r2SCAN+D3(BJ) gives ZnTiAs$_2$S$_8$ (C2, No. 5) a mean spacing of the layers of 6.100 Å.
r2SCAN+D3(BJ) predicts that a two-dimensional (2D) nanosheet of aluminum monoselenide (C2/m, No. 12) (4 layers thick) (remark: doubtful) has a mean spacing of the layers of 5.513 Å.
PBE+D3(BJ) gives HfSnS2Se2 (P2/m) a mean spacing of the layers of 5.896 Å.
r2SCAN+rVV10 gives ordered Sn$_{0.5}$Ge$_{0.5}$Bi$_2$Te$_4$ (C2/m, No. 12) a mean spacing of the layers of 14.06 Å.
PBE+D3(BJ) gives ordered Sb$_2$S$_{1.5}$Te$_{1.5}$ (C2/m, No. 12) a mean spacing of the layers of 9.585 Å.
PBE+D3(BJ) predicts that BiTaSe$_4$ (Cm, No. 8) has a mean spacing of the layers of 6.112 Å.
PBE+D3(BJ) gives ScVAs2Br2 (Pm) a mean spacing of the layers of 6.098 Å.
rev-vdW-DF2 gives MnZnBr4 (P2/m) a mean spacing of the layers of 6.201 Å.
rev-vdW-DF2 predicts that Ge4S2SeTe (Cm) has a mean spacing of the layers of 10.93 Å.
r2SCAN+D3(BJ) predicts that BiSbSeTe$_2$ (C2/m, No. 12) has a mean spacing of the layers of 10.20 Å.
PBE+D3(BJ) predicts that W$_3$NbSe$_2$Te$_6$ (Pm, No. 6) has a mean spacing of the layers of 13.20 Å.
rev-vdW-DF2 predicts that CoNiBr$_4$ (P2/m, No. 10) has a mean spacing of the layers of 6.045 Å.
PBE+D3(BJ) predicts that niobia (P2$_1$/m, No. 11) has a mean spacing of the layers of 7.087 Å.
r2SCAN+D3(BJ) gives In$_6$Te$_2$Se$_3$S (Cm, No. 8) a mean spacing of the layers of 8.728 Å.
PBE+D3(BJ) predicts that NbWMoS$_6$ (Cm, No. 8) has a mean spacing of the layers of 5.869 Å.
PBE+D3(BJ) gives BiSbTe$_3$ (P2/m, No. 10) a mean spacing of the layers of 10.06 Å.
rVV10 gives SnPtSe4 (P2/m) a mean spacing of the layers of 5.566 Å.
PBE+D3(BJ) predicts that antimony(III) sulfide (C2/m, No. 12) has a mean spacing of the layers of 8.961 Å.
PBE+D3(BJ) predicts that In$_3$Se$_2$S (Cm, No. 8) has a mean spacing of the layers of 8.205 Å.
PBE+D3(BJ) predicts that YCBr (C2/m, No. 12) has a mean spacing of the layers of 9.788 Å.
PBE+D3(BJ) gives niobium oxide diiodide (C2, No. 5) a mean spacing of the layers of 7.292 Å.
PBE+D3(BJ) predicts that CdGeI$_4$ (Pm, No. 6) has a mean spacing of the layers of 6.865 Å.
PBE+D3(BJ) predicts that arsenic(III) selenide (C2/m, No. 12) has a mean spacing of the layers of 6.586 Å.
PBE+D3(BJ) predicts that HfVS4 (P2/m) has a mean spacing of the layers of 5.581 Å.